DFT results

When a (0001) thin film of intermetallic LiHg3 (film thickness ~7 Å) is calculated with GGA-PBEsol, the work function Φ is 4.11 eV.
We ran GGA-PBE on the (100) surface plane of TaNbCTe (Imm2, #44) (4.8-Å-thick slab) and found that its work function Φ is 4.08 eV.